* LaAu2Cd2 (I4/mmm, #139): DFT-PBEsol lowest q = 0 optical phonon frequency ν_opt (minus sign if imaginary) 54.92 cm^-1, ρab (phonon-limited, 300 K) 13.63 micro-ohm cm, c-axis electron-phonon resistivity at 300 K 18.09 micro-ohm cm, electron-phonon coupling strength λ 0.405, electronic MFP λe (T = 300 K) 8.314 nm
* Ag5Al (P4/mmm, #123), +1.5% uniaxial deformation along [100], cell otherwise fixed: DFT-r2SCAN lowest q = 0 optical phonon frequency ν_opt (minus sign if imaginary) 53.69 cm^-1
* Sr2CN2F2 (P-3m1, #164), -1% uniaxial deformation along [1-100]: optPBE-vdW lowest q = 0 optical phonon frequency ν_opt (minus sign if imaginary) 67.20 cm^-1
* Ga2NAs (P3m1, #156): SevenNet-0 (machine-learned potential) lowest q = 0 optical phonon frequency ν_opt (minus sign if imaginary) 42.97 cm^-1
* IrAu3 (I4/mmm, #139): PET-MAD-S 1.6 (machine-learned potential) lowest q = 0 optical phonon frequency ν_opt (minus sign if imaginary) 96.04 cm^-1
* BaMgZnGa2 (I-4m2, #119), +2% uniaxial deformation along [110]: DFT-PBEsol lowest q = 0 optical phonon frequency ν_opt (minus sign if imaginary) 80.46 cm^-1
* RbCdAsBr3Cl3 (P1, #1), keeping the RbCdSbBr3Cl3 lattice: DFT-r2SCAN lowest q = 0 optical phonon frequency ν_opt (minus sign if imaginary) 22.16 cm^-1
* Hf5Cu (P4/mmm, #123): DFT-r2SCAN lowest q = 0 optical phonon frequency ν_opt (minus sign if imaginary) 50.59 cm^-1
* BaY3Al8 (P3m1, #156): PET-OMat-S (machine-learned potential) lowest q = 0 optical phonon frequency ν_opt (minus sign if imaginary) 95.95 cm^-1
* MnNi7 (Fm-3m, #225), biaxial ε∥ = -1.5%, (001) plane: MEAM (force field) lowest q = 0 optical phonon frequency ν_opt (minus sign if imaginary) 151.8 cm^-1
* AuCd-type MoPt, [010], [001] shear strain component = +1.2%: MEAM (force field) lowest q = 0 optical phonon frequency ν_opt (minus sign if imaginary) 79.51 cm^-1
* Sc4SbTe4 (C2/m), -1% uniaxial strain along [001]: DFT-PBEsol lowest q = 0 optical phonon frequency ν_opt (minus sign if imaginary) 61.28 cm^-1
* Mg2GeO4 (Fd-3m), -1% biaxial strain in the (001) plane: DFT-PBEsol lowest q = 0 optical phonon frequency ν_opt (minus sign if imaginary) 200.8 cm^-1, ⟨ε∞⟩ 3.429, direction-averaged n(0) 1.852, birefringence Δn (ne − no) 0.010 [experimental value: unstrained Mg2GeO4 (spinel, Fd-3m): refractive index 1.768 (at 589 nm)]
* TaMn2 (I4/mmm, #139): PET-OMat-S (machine-learned potential) lowest q = 0 optical phonon frequency ν_opt (minus sign if imaginary) 145.2 cm^-1
* c-Zr3N4 (I-43d): DFT-PBEsol lowest q = 0 optical phonon frequency ν_opt (minus sign if imaginary) 140.5 cm^-1
* GeSi4C5 (P3m1, #156): PET-MAD-S 1.6 (machine-learned potential) lowest q = 0 optical phonon frequency ν_opt (minus sign if imaginary) 133.8 cm^-1, direction-averaged lattice contribution to the thermal conductivity at 300 K 229.5 W/(m K), in-plane (⊥ c) lattice thermal conductivity at 300 K 281.7 W/(m K), lattice contribution to the c-axis thermal conductivity at 300 K 125.1 W/(m K), average κL at 300 K (isotopically pure) 286.6 W/(m K)
* Hf3TiSe5Te3 (P3m1, #156): r2SCAN+rVV10 lowest q = 0 optical phonon frequency ν_opt (minus sign if imaginary) 14.28 cm^-1
* RbYS2 (P-3m1, #164): DFT-PBEsol lowest q = 0 optical phonon frequency ν_opt (minus sign if imaginary) 61.04 cm^-1, direction-averaged lattice contribution to the thermal conductivity at 300 K 3.959 W/(m K), in-plane (⊥ c) lattice thermal conductivity at 300 K 4.710 W/(m K), lattice contribution to the c-axis thermal conductivity at 300 K 2.456 W/(m K), average κL at 300 K (isotopically pure) 3.993 W/(m K)
* BaSrCdAs2 (Cmc21, #36), -3% equibiaxial strain in (001), other strain components zero: DFT-r2SCAN lowest q = 0 optical phonon frequency ν_opt (minus sign if imaginary) 63.75 cm^-1
* V3W2Al (P4/mmm, #123): DFT-PBEsol lowest q = 0 optical phonon frequency ν_opt (minus sign if imaginary) 106.3 cm^-1, ρab (phonon-limited, 300 K) 29.58 micro-ohm cm, c-axis electron-phonon resistivity at 300 K 41.40 micro-ohm cm, electron-phonon coupling strength λ 0.333, electronic MFP λe (T = 300 K) 5.273 nm
* MnFe2Ga3 (Cmmm, #65): DFT-PBEsol lowest q = 0 optical phonon frequency ν_opt (minus sign if imaginary) 104.0 cm^-1
* V2CN (Amm2): PET-OMat-S (machine-learned potential) lowest q = 0 optical phonon frequency ν_opt (minus sign if imaginary) 191.2 cm^-1
* Cs3AuBr2 (I4/mmm, #139): rev-vdW-DF2 lowest q = 0 optical phonon frequency ν_opt (minus sign if imaginary) 20.31 cm^-1
* CuC2N2O2 (P-1, #2): r2SCAN+D3(BJ) (remark: not the ground state) lowest q = 0 optical phonon frequency ν_opt (minus sign if imaginary) 101.0 cm^-1
* YCo2P2 (I4/mmm, #139), biaxial ε∥ = -1.6%, (100) plane: DFT-r2SCAN lowest q = 0 optical phonon frequency ν_opt (minus sign if imaginary) 170.6 cm^-1
* LaCo2GeP (I4mm, #107): MACE-MPA-0 (machine-learned potential) lowest q = 0 optical phonon frequency ν_opt (minus sign if imaginary) 121.1 cm^-1
* Y2In (P63/mmc, #194), -1.2% uniaxial deformation along [1-100]: PET-OMat-S (machine-learned potential) lowest q = 0 optical phonon frequency ν_opt (minus sign if imaginary) 59.83 cm^-1
* MgCdSn2As4 (I-4, #82): SevenNet-l3i5 (machine-learned potential) lowest q = 0 optical phonon frequency ν_opt (minus sign if imaginary) 49.40 cm^-1
* LaAlSe2 (P21): DFT-PBEsol lowest q = 0 optical phonon frequency ν_opt (minus sign if imaginary) 69.55 cm^-1
* TaPd5 (Cmmm), +2.4% biaxial strain in the (010) plane: MACE-MPA-0 (machine-learned potential) lowest q = 0 optical phonon frequency ν_opt (minus sign if imaginary) 73.32 cm^-1
* YScCO (P63mc, #186): DFT-HSE06 lowest q = 0 optical phonon frequency ν_opt (minus sign if imaginary) 81.52 cm^-1
* B19 TiPd: DFT-r2SCAN lowest q = 0 optical phonon frequency ν_opt (minus sign if imaginary) 78.63 cm^-1